At the MACE-MPA-0 (machine-learned potential) level, CaSnZr2O6 (space group P4/mmm) shows a lowest optical phonon at the zone centre (negative if imaginary) of -175.4 cm⁻¹. At the MACE-MPA-0 (machine-learned potential) level, a two-dimensional crystal of ordered Cd0.5Zn0.5Cl2 shows a lowest optical phonon at the zone centre (negative if imaginary) of 49.36 cm⁻¹. At the PET-OMAD-S (machine-learned potential) level, orthorhombic CdHgMg2Se4 (space group Pmm2) (+1.5% shear deformation between [010] and [100]) shows a lowest optical phonon at the zone centre (negative if imaginary) of 24.75 cm⁻¹. According to GFN1-xTB (tight binding), tetragonal ordered InP0.5As0.5 (space group P-4m2) (ε_biax = -1.5% in the (001) plane) has a lowest optical phonon at the zone centre (negative if imaginary) of 28.93 cm⁻¹.